Within the Bethe-Salpeter equation for an X-ray absorption spectrum (on r2SCAN's bands), AsCF7O (space group Cm, #8) is found to have a cross-section at the first peak of the C K edge by the Bethe-Salpeter equation of 9.80 Mb.